First-principles data

Task: estimate the r²SCAN+rVV10 result for As₄Ga₂Sr₃ [C2/c, no. 15].
Answer: volume 26.7 Å³ per atom

Task: estimate the r²SCAN+rVV10 result for P₃Y₄ [R-3m, no. 166].
Answer: volume 24.9 Å³ per atom

Task: estimate the r²SCAN+rVV10 result for a statistically disordered mixed crystal of Mo₀.₈₇₂Sn₀.₁₂₈S₂ [R3m, no. 160].
Answer: volume 18.7 Å³ per atom

Q: What does DFT (r2SCAN) give for a statistically disordered mixed crystal of Au₀.₄₉₂Al₀.₅₀₈ [Fm-3m, no. 225] (remark: The cell didn't keep the structure that is given, since its atoms moved up to 2.1 Å from their sites and it was strained by 7%, so its values are those of a distorted form)?
A: The volume is 17.7 Å³ per atom.